When Cu1 Si1 Y1 in P63/mmc, No. 194 is calculated with r2SCAN, the spectral width of the indefinite-permittivity range is 0.17 eV and the avg. Im ε_inter for λ from 800 to 2500 nm is 31. We ran r2SCAN on Ag1 Ga5 La1 in P4/mmm, No. 123 and found that its spectral width of the indefinite-permittivity range is 0.00 eV and its avg. Im ε_inter for λ from 800 to 2500 nm is 51. When BaAu4In4 in P42/nmc is calculated with r2SCAN, the spectral width of the indefinite-permittivity range is 0.00 eV and the avg. Im ε_inter for λ from 800 to 2500 nm is 46. We ran r2SCAN on Mg12 Sr1 in I4/mmm, No. 139 and found that its spectral width of the indefinite-permittivity range is 0.00 eV and its avg. Im ε_inter for λ from 800 to 2500 nm is 62. We ran r2SCAN on Cu3 Rh1 Sc4 in Pmmm, No. 47 and found that its spectral width of the indefinite-permittivity range is 0.00 eV and its avg. Im ε_inter for λ from 800 to 2500 nm is 19. When Cu1 Pd2 Y2 in C2/m, No. 12 is calculated with r2SCAN, the spectral width of the indefinite-permittivity range is 0.00 eV and the avg. Im ε_inter for λ from 800 to 2500 nm is 35. We ran r2SCAN on Pt2 Y1 Zn2 in P21/m, No. 11 and found that its spectral width of the indefinite-permittivity range is 0.00 eV and its avg. Im ε_inter for λ from 800 to 2500 nm is 40. We ran r²SCAN+rVV10 on Pt2 Sb1 Te3 in P-3m1, No. 164 and found that its spectral width of the indefinite-permittivity range is 0.00 eV and its avg. Im ε_inter for λ from 800 to 2500 nm is 44. We ran r2SCAN on Ge2 Ni9 Sc1 in P4/mmm, No. 123 and found that its spectral width of the indefinite-permittivity range is 0.00 eV and its avg. Im ε_inter for λ from 800 to 2500 nm is 51. We ran r2SCAN on Cu4Au3Ga2 in C2/m and found that its spectral width of the indefinite-permittivity range is 0.00 eV and its avg. Im ε_inter for λ from 800 to 2500 nm is 45. When Mg2 Pd1 Sn1 in P63/mmc, No. 194 is calculated with r2SCAN, the spectral width of the indefinite-permittivity range is 0.21 eV and the avg. Im ε_inter for λ from 800 to 2500 nm is 18. When Ba2NiBi5 in I4mm is calculated with r²SCAN+rVV10, the spectral width of the indefinite-permittivity range is 0.00 eV and the avg. Im ε_inter for λ from 800 to 2500 nm is 40. When Cu8 Ga4 Y1 in I4/mmm, No. 139 is calculated with r2SCAN, the spectral width of the indefinite-permittivity range is 0.00 eV and the avg. Im ε_inter for λ from 800 to 2500 nm is 50. We ran r2SCAN on Y1 Zn4 in Cmcm, No. 63 and found that its spectral width of the indefinite-permittivity range is 0.00 eV and its avg. Im ε_inter for λ from 800 to 2500 nm is 48. When Y6SbTe3S2 in C2/m is calculated with r²SCAN+rVV10, the spectral width of the indefinite-permittivity range is 0.42 eV and the avg. Im ε_inter for λ from 800 to 2500 nm is 16. When Cu6 Ge2 La1 in P4/mmm, No. 123 is calculated with r2SCAN, the spectral width of the indefinite-permittivity range is 0.00 eV and the avg. Im ε_inter for λ from 800 to 2500 nm is 33. We ran r2SCAN on Ba1 Pd2 Sn1 in Pmmn, No. 59 and found that its spectral width of the indefinite-permittivity range is 1.37 eV and its avg. Im ε_inter for λ from 800 to 2500 nm is 19. When Mg12 Pr1 in I4/mmm, No. 139 is calculated with r2SCAN, the spectral width of the indefinite-permittivity range is 0.00 eV and the avg. Im ε_inter for λ from 800 to 2500 nm is 59. We ran r2SCAN on Cu1 Ge1 Pt14 in Cmmm, No. 65 and found that its spectral width of the indefinite-permittivity range is 0.00 eV and its avg. Im ε_inter for λ from 800 to 2500 nm is 54. When Ga1 La1 Pt1 Zn2 in Imm2, No. 44 is calculated with r2SCAN, the spectral width of the indefinite-permittivity range is 0.00 eV and the avg. Im ε_inter for λ from 800 to 2500 nm is 45. We ran r2SCAN on Sr2PtGa4Ge3 in P-4m2 and found that its spectral width of the indefinite-permittivity range is 0.06 eV and its avg. Im ε_inter for λ from 800 to 2500 nm is 32. We ran r2SCAN on Fe1 Hf2 Nb1 in P4/mmm, No. 123 and found that its spectral width of the indefinite-permittivity range is 0.00 eV and its avg. Im ε_inter for λ from 800 to 2500 nm is 45. When Ca2MgZn2 in Immm is calculated with r2SCAN, the spectral width of the indefinite-permittivity range is 0.00 eV and the avg. Im ε_inter for λ from 800 to 2500 nm is 39. When In5 Mg4 Zn1 in P-1, No. 2 is calculated with r2SCAN, the spectral width of the indefinite-permittivity range is 0.00 eV and the avg. Im ε_inter for λ from 800 to 2500 nm is 66.